Calculated properties

- amorphous InGaZnO_x (In/Ga/Zn molar ratio 2/1/1), In atom (neighbours O at 2.11, 2.18, 2.22, 2.32 and 2.50 Å; H at 1.75 Å; nearest metal In at 3.17 Å; 1.75 Å from the defect) at interstitial H (charge -1; as H on metal; nearest metals In at 1.8 Å, In at 2.1 Å, In at 2.8 Å, Ga at 3.1 Å and In at 3.2 Å): r2SCAN meta-GGA (remark: not checked against measurements; a learned potential made the glass; usually not the lowest form at this charge; without the cell's charged background, about 0.2 eV higher per unit of positive charge; with the core hole its sign may differ) In 1s BE shift (initial state only) vs. mean In BE of the defect-free film 0.09 eV, change in the atom's initial-state In 1s binding energy on introducing the defect -0.08 eV
- a-In-Ga-O (cation ratio In:Ga = 1:2), In atom (bonded to 5 O; 3.82 Å from the defect) at an O vacancy holding one H (charge +1; as H on metal; the missing O was bonded to 2 In and 1 Ga; nearest metals Ga at 1.7 Å, In at 2.1 Å, In at 2.3 Å, Ga at 3.4 Å and Ga at 3.5 Å): r2SCAN meta-GGA (remark: not checked against measurements; a learned potential made the glass; without the cell's charged background, about 0.2 eV higher per unit of positive charge; with the core hole its sign may differ) In 1s BE shift (initial state only) vs. mean In BE of the defect-free film 0.42 eV, change in the atom's initial-state In 1s binding energy on introducing the defect 0.03 eV
- a-In-Ga-O (cation ratio In:Ga = 1:1), In atom (bonded to 5 O; 3.74 Å from the defect) at an O vacancy with one H 3.4 Å away (charge -1; as H on metal; the missing O was bonded to 3 In and 1 Ga; the metals nearest to the vacant site are In at 1.5 Å, In at 2.0 Å, Ga at 2.2 Å, In at 3.3 Å and Ga at 3.6 Å): r2SCAN meta-GGA (remark: not checked against measurements; a learned potential made the glass; metals trap two of the electrons, and in HSE06 such forms are almost never as stable as charge +1; without the cell's charged background, about 0.2 eV higher per unit of positive charge; with the core hole its sign may differ) In 1s BE shift (initial state only) vs. mean In BE of the defect-free film 0.14 eV, change in the atom's initial-state In 1s binding energy on introducing the defect 0.06 eV
- amorphous InGaZnO_x (In/Ga/Zn molar ratio 1/4/1), In atom (bonded to 5 O; 2.91 Å from the defect) at interstitial H (charge -1; as a hydroxyl; nearest metals Ga at 2.5 Å, Ga at 2.5 Å, Ga at 2.7 Å, Ga at 2.9 Å and Zn at 2.9 Å): r2SCAN meta-GGA (remark: not checked against measurements; a learned potential made the glass; metals trap two of the electrons, and in HSE06 such forms are almost never as stable as charge +1; includes a lasting rearrangement of the glass; without the cell's charged background, about 0.2 eV higher per unit of positive charge; with the core hole its sign may differ) In 1s BE shift (initial state only) vs. mean In BE of the defect-free film -0.19 eV, change in the atom's initial-state In 1s binding energy on introducing the defect -0.24 eV
- a-In-Ga-O (cation ratio In:Ga = 2:1), In atom (bonded to 7 O; to 6 O without the defect; 2.56 Å from the defect) at interstitial H (charge +1; as a hydroxyl; nearest metals In at 2.5 Å, In at 2.6 Å, Ga at 2.6 Å, In at 3.0 Å and In at 3.3 Å): r2SCAN meta-GGA (remark: not checked against measurements; a learned potential made the glass; without the cell's charged background, about 0.2 eV higher per unit of positive charge; with the core hole its sign may differ) In 1s BE shift (initial state only) vs. mean In BE of the defect-free film 0.18 eV, change in the atom's initial-state In 1s binding energy on introducing the defect 0.27 eV
- am-In2O3, In atom (bonded to 6 O; 2.90 Å from the defect) at two interstitial H from a split H2 (charge 0; as one H on metal and a hydroxyl; the metals nearest to either H are In at 1.7 Å, In at 2.7 Å, In at 2.8 Å, In at 2.9 Å and In at 3.2 Å): r2SCAN meta-GGA (remark: not checked against measurements; a learned potential made the glass; includes a lasting rearrangement of the glass; with the core hole its sign may differ) In 1s BE shift (initial state only) vs. mean In BE of the defect-free film 0.07 eV, change in the atom's initial-state In 1s binding energy on introducing the defect -0.06 eV
- amorphous InGaZnO_x (In/Ga/Zn molar ratio 2/1/3), In atom (bonded to 6 O; 3.97 Å from the defect) at an O vacancy holding one H (charge +1; as H on metal; the missing O was bonded to 2 In and 1 Ga; nearest metals In at 2.1 Å, In at 2.3 Å, Ga at 2.7 Å, Zn at 3.0 Å and Ga at 3.2 Å): r2SCAN meta-GGA (remark: not checked against measurements; a learned potential made the glass; includes a lasting rearrangement of the glass; without the cell's charged background, about 0.2 eV higher per unit of positive charge; with the core hole its sign may differ) In 1s BE shift (initial state only) vs. mean In BE of the defect-free film 0.19 eV, change in the atom's initial-state In 1s binding energy on introducing the defect 0.05 eV
- a-In-Ga-O (cation ratio In:Ga = 1:5), In atom (bonded to 5 O; 3.98 Å from the defect) at an O vacancy holding one H (charge +1; as H on metal; the missing O was bonded to 1 In and 2 Ga; nearest metals Ga at 1.7 Å, Ga at 1.8 Å, In at 2.6 Å, Ga at 3.3 Å and In at 3.7 Å): r2SCAN meta-GGA (remark: not checked against measurements; a learned potential made the glass; without the cell's charged background, about 0.2 eV higher per unit of positive charge; with the core hole its sign may differ) In 1s BE shift (initial state only) vs. mean In BE of the defect-free film -0.43 eV, change in the atom's initial-state In 1s binding energy on introducing the defect -0.03 eV
- amorphous In-Zn oxide (In:Zn = 5:1), In atom (bonded to 5 O; to 4 O without the defect; 3.81 Å from the defect) at an O vacancy (charge +2; the missing O was bonded to 4 In; nearest metals In at 1.8 Å, In at 2.4 Å, In at 2.9 Å, In at 3.0 Å and Zn at 3.2 Å): r2SCAN meta-GGA (remark: not checked against measurements; a learned potential made the glass; without the cell's charged background, about 0.2 eV higher per unit of positive charge; with the core hole its sign may differ) In 1s BE shift (initial state only) vs. mean In BE of the defect-free film 0.39 eV, change in the atom's initial-state In 1s binding energy on introducing the defect 0.14 eV
- a-In-Zn-O (cation ratio In:Zn = 1:2), In atom (bonded to 6 O; to 5 O without the defect; 3.42 Å from the defect) at an O vacancy (charge +2; the missing O was bonded to 1 In and 3 Zn; nearest metals Zn at 2.3 Å, In at 2.4 Å, Zn at 2.8 Å, Zn at 2.9 Å and Zn at 3.0 Å): r2SCAN meta-GGA (remark: not checked against measurements; a learned potential made the glass; without the cell's charged background, about 0.2 eV higher per unit of positive charge; with the core hole its sign may differ) In 1s BE shift (initial state only) vs. mean In BE of the defect-free film -0.08 eV, change in the atom's initial-state In 1s binding energy on introducing the defect -0.01 eV
- amorphous InGaZnO_x (In/Ga/Zn molar ratio 1/2/1), In atom (bonded to 6 O; 3.69 Å from the defect) at interstitial H (charge -1; as H on metal; nearest metals Ga at 1.6 Å, Zn at 2.2 Å, Zn at 2.6 Å, Ga at 3.1 Å and Ga at 3.2 Å): r2SCAN meta-GGA (remark: not checked against measurements; a learned potential made the glass; usually not the lowest form at this charge; includes a lasting rearrangement of the glass; without the cell's charged background, about 0.2 eV higher per unit of positive charge; with the core hole its sign may differ) In 1s BE shift (initial state only) vs. mean In BE of the defect-free film 0.43 eV, change in the atom's initial-state In 1s binding energy on introducing the defect 0.58 eV
- amorphous InGaZnO4 of low density (5.53 g/cm³), In atom (with a share of the trapped electrons; neighbours O at 2.12, 2.14, 2.15 and 2.22 Å; nearest metal In at 2.81 Å; 2.49 Å from the defect) at an O vacancy holding one H (charge -1; as H on metal; the missing O was bonded to 3 In and 1 Zn; nearest metals Zn at 2.1 Å, In at 2.3 Å, In at 2.5 Å, In at 2.5 Å and In at 2.8 Å): r2SCAN meta-GGA (remark: not checked against measurements; a learned potential made the glass; it may ionize in a larger cell; metals trap two of the electrons, and in HSE06 such forms are almost never as stable as charge +1; without the cell's charged background, about 0.2 eV higher per unit of positive charge; with the core hole its sign may differ) In 1s BE shift (initial state only) vs. mean In BE of the defect-free film 0.06 eV, change in the atom's initial-state In 1s binding energy on introducing the defect 0.43 eV
- amorphous In-Ga-Zn oxide (In:Ga:Zn = 10:1:1), In atom (bonded to 5 O; 3.80 Å from the defect) at interstitial H (charge -1; as a hydroxyl; nearest metals Ga at 2.4 Å, In at 2.6 Å, In at 2.7 Å, In at 2.7 Å and In at 3.2 Å): r2SCAN meta-GGA (remark: not checked against measurements; a learned potential made the glass; metals trap two of the electrons, and in HSE06 such forms are almost never as stable as charge +1; includes a lasting rearrangement of the glass; without the cell's charged background, about 0.2 eV higher per unit of positive charge; with the core hole its sign may differ) In 1s BE shift (initial state only) vs. mean In BE of the defect-free film 0.01 eV, change in the atom's initial-state In 1s binding energy on introducing the defect -0.05 eV
- amorphous In-Ga-Zn oxide (In:Ga:Zn = 2:3:1), In atom (with a share of the trapped electrons; neighbours O at 2.19, 2.19, 2.32 and 2.42 Å; nearest metal Ga at 2.59 Å; 1.88 Å from the defect) at an O vacancy (charge 0; the missing O was bonded to 2 In, 1 Ga and 1 Zn; nearest metals In at 1.9 Å, Ga at 2.2 Å, Zn at 2.4 Å, In at 2.8 Å and Ga at 3.5 Å): r2SCAN meta-GGA (remark: not checked against measurements; a learned potential made the glass; with the core hole its sign may differ) In 1s BE shift (initial state only) vs. mean In BE of the defect-free film 0.33 eV, change in the atom's initial-state In 1s binding energy on introducing the defect 0.19 eV
- a-In-Ga-O (cation ratio In:Ga = 3:1), In atom (bonded to 5 O; 2.57 Å from the defect) at an O vacancy (charge +2; the missing O was bonded to 3 In; nearest metals In at 2.5 Å, In at 2.6 Å, In at 2.9 Å, Ga at 3.1 Å and In at 3.2 Å): r2SCAN meta-GGA (remark: not checked against measurements; a learned potential made the glass; includes a lasting rearrangement of the glass; without the cell's charged background, about 0.2 eV higher per unit of positive charge; with the core hole its sign may differ) In 1s BE shift (initial state only) vs. mean In BE of the defect-free film 0.33 eV, change in the atom's initial-state In 1s binding energy on introducing the defect 0.05 eV
- amorphous InGaZnO_x (In/Ga/Zn molar ratio 4/1/1), In atom (bonded to 6 O; 3.54 Å from the defect) at interstitial H (charge -1; as H on metal; nearest metals Ga at 1.6 Å, In at 2.0 Å, In at 3.1 Å, In at 3.3 Å and In at 3.4 Å): r2SCAN meta-GGA (remark: not checked against measurements; a learned potential made the glass; usually not the lowest form at this charge; includes a lasting rearrangement of the glass; without the cell's charged background, about 0.2 eV higher per unit of positive charge; with the core hole its sign may differ) In 1s BE shift (initial state only) vs. mean In BE of the defect-free film -0.32 eV, change in the atom's initial-state In 1s binding energy on introducing the defect 0.13 eV